{"compound": "intermetallic PdAu2In", "space_group": "I-4m2", "system": "point defect Zn_In, 1 in 8", "method": "DFT-HSE06", "substitution energy E_sub [eV]": 0.2}
{"compound": "ζ′-Au5Sn", "system": "point defect Sc_Sn, 1 in 4", "method": "PET-OMAD-S (machine-learned potential)", "substitution energy E_sub [eV]": -2.3}
{"compound": "vanadium aluminium carbide MAX phase", "space_group": "P63/mmc", "system": "point defect Ti_V, 1 in 16", "method": "MACE-MPA-0 (machine-learned potential)", "substitution energy E_sub [eV]": -0.4}
{"compound": "intermetallic Hf5Ru3", "space_group": "P4/mmm", "system": "point defect Au_Ru (site 1 of 2), 1 in 12", "method": "MS-PBEl", "remark": "doubtful: it includes the strain energy of another functional's geometry", "substitution energy E_sub [eV]": 0.5}
{"compound": "dicalcium stannate", "space_group": "Pbam", "system": "point defect Gd_Ca, 1 in 8", "method": "PET-OMat-S+D3(BJ) (machine-learned potential)", "substitution energy E_sub [eV]": -0.2}
{"compound": "CN4VW4", "space_group": "P3m1", "system": "point defect P_N (site 4 of 4), 1 in 16", "method": "r2SCAN+SOC", "remark": "doubtful: it includes the strain energy of another functional's geometry", "substitution energy E_sub [eV]": 1.4}
{"compound": "CdS2Te2Zn3", "space_group": "P3m1", "system": "point defect As_Te (site 1 of 2), 1 in 8", "method": "DFT-HSE06", "remark": "doubtful: it includes the strain energy of another functional's geometry", "substitution energy E_sub [eV]": 1.4}
{"compound": "hafnium zirconium oxide (Hf3ZrO)", "space_group": "P1", "system": "point defect C_O (next to 5 Hf and 1 Zr), 1 in 6", "method": "DFT-HSE06", "substitution energy E_sub [eV]": 3.4}
{"compound": "intermetallic ZrFeCo4", "space_group": "F-43m", "system": "point defect Pt_Fe, 1 in 4", "method": "DFT-HSE06", "remark": "doubtful: it includes the strain energy of another functional's geometry", "substitution energy E_sub [eV]": -1.9}
{"compound": "cesium ytterbium sulfide (CsYbS2)", "space_group": "P63/mmc", "system": "point defect As_S, 1 in 16", "method": "DFT-r2SCAN", "remark": "doubtful", "substitution energy E_sub [eV]": 2.7}
{"compound": "phi-AgIn2", "system": "point defect Ta_In, 1 in 16", "method": "DFT-r2SCAN", "substitution energy E_sub [eV]": 2.2}
{"compound": "AuF2", "space_group": "Cmce", "system": "Cu substituting for Au, 1 in 8", "method": "HSE06+D3(BJ)", "remark": "doubtful: it includes the strain energy of another functional's geometry", "substitution energy E_sub [eV]": -5.1}
{"compound": "molybdenum mononitride", "space_group": "P3m1", "system": "point defect La_Mo, 1 in 18", "method": "OFR2", "remark": "doubtful: it includes the strain energy of another functional's geometry", "substitution energy E_sub [eV]": 0.8}
{"compound": "HfZrAsP", "space_group": "P-3m1", "system": "Ta substituting for Hf, 1 in 8", "method": "DFT-r2SCAN", "substitution energy E_sub [eV]": 1.5}
{"compound": "intermetallic Pd5Sn", "space_group": "R32", "system": "point defect Li_Pd (next to 10 Pd and 2 Sn), 1 in 20", "method": "DFT-HSE06", "substitution energy E_sub [eV]": -0.8}
{"compound": "Sc4SeS3", "space_group": "Cmmm", "system": "P substituting for S (site 1 of 2), 1 in 12", "method": "DFT (LDA)", "remark": "doubtful: it includes the strain energy of another functional's geometry", "substitution energy E_sub [eV]": 0.9}
{"compound": "barium vanadium sulfide (Ba2VS4)", "space_group": "I4/mmm", "system": "point defect In_V, 1 in 5", "method": "DFT-HSE06", "remark": "doubtful: it includes the strain energy of another functional's geometry", "substitution energy E_sub [eV]": 1.3}
{"compound": "niobium aluminum carbide (Nb4AlC2)", "space_group": "Cmcm", "system": "point defect Ge_Al, 1 in 4", "method": "DFT-r2SCAN", "substitution energy E_sub [eV]": -0.4}
{"compound": "scandium indium gallium nitride (Sc2In3Ga3N8)", "space_group": "P3m1", "system": "point defect Cd_Ga (site 1 of 3), 1 in 12", "method": "DFT-PBEsol", "substitution energy E_sub [eV]": 3.0}
{"compound": "beta-niobium hemicarbide", "space_group": "P-31m", "system": "point defect Zr_Nb, 1 in 18", "method": "DFT (LDA)", "remark": "doubtful: it includes the strain energy of another functional's geometry", "substitution energy E_sub [eV]": 0.1}
{"compound": "magnesium palladium oxide (Mg2PdO4)", "space_group": "Cmmm", "system": "point defect Pt_Pd, 1 in 4", "method": "DFT (LDA)", "remark": "doubtful: it includes the strain energy of another functional's geometry", "substitution energy E_sub [eV]": -0.3}
{"compound": "hafnium chromium nitride (Hf2CrN3)", "space_group": "P-3m1", "system": "point defect Co_Cr, 1 in 8", "method": "DFT-PBEsol", "substitution energy E_sub [eV]": 1.3}
{"compound": "As3BiGa4", "space_group": "C2", "system": "point defect Zn_Ga (next to 2 As and 2 Bi), 1 in 24", "method": "DFT (LDA)", "remark": "doubtful: it includes the strain energy of another functional's geometry", "substitution energy E_sub [eV]": 0.4}
{"compound": "zirconium nickel arsenide (ZrNi5As)", "space_group": "P4/mmm", "system": "point defect Ga_As, 1 in 4", "method": "vdW-DF-cx", "remark": "doubtful: it includes the strain energy of another functional's geometry", "substitution energy E_sub [eV]": 0.1}